4H-SiC/SiO$_{2}$ heterostructure formed on the polar faces, interstitial H (charge 0; spin moment 1 μB; 1.2 Å into the amorphous SiO2 from the interface at the Si face (0001) of 4H-SiC; nearest its centre are H at 0.0 Å, C at 1.1 Å and H at 1.8 Å) in a stack by PBEsol on HSE06 geometries (remark: atoms' shifts narrowly missed their lab check; one small model of the interface) → initial-state C 1s XPS shift produced by the defect at a single atomic site 1.1 Å from its center -0.71 eV, initial-state Si 2p core-level shift (CLS) in binding energy due to the defect for a single atom at 2.5 Å from its centre (lower in value of 2 inequivalent sites there) -0.05 eV, defect-induced ΔE$_{B}$(Si 2p) (initial state, one atom 2.5 Å from the defect center, higher of 2 distinct values there) 0.02 eV, initial-state Si 2p XPS shift produced by the defect at a single atomic site 2.7 Å from its center -0.33 eV, initial-state O 1s XPS shift produced by the defect at a single atomic site 2.8 Å from its center -0.03 eV, initial-state C 1s XPS shift produced by the defect at a single atomic site 2.8 Å from its center 0.69 eV